Simulation summary

trigonal GdSc₂InO₆ (space group P3̄m1, no. 164)
functional: DFT-r2SCAN
remark: doubtful: it includes the strain energy of another functional's geometry
E_mix (ref. GdScO₃ and ScInO₃, both P3̄m1): 13.85 meV/atom

trigonal Gd₃Sc₄InO₁₂ (space group P3m1, no. 156)
functional: MACE-MPA-0 (machine-learned potential)
remark: doubtful: the cell and its end members may not have kept one structure
E_mix (ref. GdScO₃ and ScInO₃, both P3̄m1): 5.655 meV/atom